Computed values

When barium hafnium sulfide in P4/mbm is calculated with r2SCAN meta-GGA, the ⟨q_Bader⟩(Ba) is 1.56 e, the ⟨q_Bader⟩(Hf) is 2.27 e and the ⟨q_Bader⟩(S) is -1.27 e.